Crystal; Case; Functional; Remark; Result
bare, unpassivated amorphous InGaZnO4; "surface In atom (bonded to 4 O, and to N of the adsorbate; 1.1 Å below the adsorbate-free surface's top heavy atom) beside intact adsorbed Zr(NMe2)4, coverage = 0.86/nm2"; r2SCAN+rVV10; "one small patch, and a learned potential made the glass; partly dissociated, with a bond stretched by over 18%"; "smallest bonded In–O distance 2.00 Å; In-O bond length (max) 2.34 Å; surface–adsorbate In–N bond length 2.20 Å"
α-cristobalite SiO2(101) surface with 4.9 single silanol groups per nm²; band of the Hf-Cl stretch of Cl bonded to Hf (2 modes per cell) at the reacting site after the step O-HfCl3* + H2S → O-HfCl2(SH)* + HCl (earlier: HfCl4 binds at O-H and loses Cl as HCl), supercell cross-section 1.6 nm²; PBEsol; "such values missed their lab check in r2SCAN+rVV10; the product may have lower forms; less sure, as it couples to atoms that were held"; intensity-weighted ⟨ν̃_harm⟩ 353 cm⁻¹